Compound	Symmetry	Case	Functional	Remark	Calculated direct gap E$_{g}$,dir [eV]	lab value
Ga2SSeTe	Cm, #8	(010) face, slab thickness = 5.8 Å	HSE06	-	2.720	-
CuIn2AsTe2	I-4m2	(100) surface, 4.4 Å film	HSE12	-	1.472	-
CsNaTe(100) surface	#129	slab thickness = 10.5 Å	HISS	-	2.839	-
AgHg2AlSe4	I-42m	(100) surface, 15.0 Å film	PBEsol	-	0.769	-
half-Heusler TiIrAs(110) surface	-	slab thickness = 8.3 Å	HISS+SOC	-	0.716	-
antifluorite Li$_{2}$S(110) surface	-	slab thickness = 10.1 Å	PBEsol	-	3.374	-
YAlN$_{2}$(010) surface	#33	slab thickness = 10.5 Å	r2SCAN	-	2.479	-
CoPSe(100) surface	#14	slab thickness = 16.6 Å	HISS	-	1.728	-
SnGeS$_{2}$Se$_{2}$	#8	two-dimensional (2D) nanosheet, thickness of 4 layers	rev-vdW-DF2	doubtful: the gap is so narrow that the bands may be crossed or inverted	0.054	-
Sr$_{2}$Sn$_{3}$O$_{8}$(110) surface	#12	slab thickness = 5.6 Å	HSE06	-	3.687	-
YCuS$_{2}$(001) surface	#19	slab thickness = 12.4 Å	HSE06	-	2.151	-
CsRbCaCl4	-	(100) film, about 8 Å thick, with Ba for the outermost Ca	HSEsol	-	5.701	-
Cd4HgSeTe4	Cm	-	HSE06	-	0.997	-
CdHg$_{2}$S$_{3}$(100) surface	#119	slab thickness = 8.3 Å	HSE06	-	1.774	-
Rb$_{2}$CdSbH(010) surface	#11	slab thickness = 4.7 Å	vdW-DF2	-	0.926	-
barite-type TlO$_{4}$Cl	-	-	r2SCAN+rVV10	-	5.540	-
HfTi$_{2}$SiO$_{8}$(100) surface	#44	slab thickness = 9.6 Å	N12-SX	-	2.832	-
AcLaS4	Cm	(010) surface, 12.9 Å film	HISS+SOC	-	3.432	-
AgBSe$_{2}$	#122	-	TM	-	1.848	-
In$_{5}$PAs$_{3}$Sb	#44	-	HSEsol	-	0.208	-
LaLuO3	P3m1	(11-20) surface, 3.7 Å film	SCAN	-	3.417	bulk LaLuO3 (perovskite, Pnma): optical gap = 5.6 eV
HfO$_{2}$(100) surface	#60	slab thickness = 9.8 Å	HSE06	-	5.532	bulk HfO2 (phase not stated): smallest direct gap = 5.9 eV
TiMnIrGe	F-43m	-	PBEsol+SOC	doubtful: the gap is so narrow that the bands may be crossed or inverted	0.443	-
Hg$_{2}$Zn$_{2}$SeTe$_{3}$(11$\bar{2}$0) surface	#156	slab thickness = 10.9 Å	HSEsol	-	1.472	-